Calculated properties

Formula & Space group & Functional & Be-site bond length averaged over the 4 nearest neighbours [Å] \\
\hline
Hg$_2$Be$_3$Se$_3$Te$_2$ & Cm & DFT (PBEsol) & 2.343 \\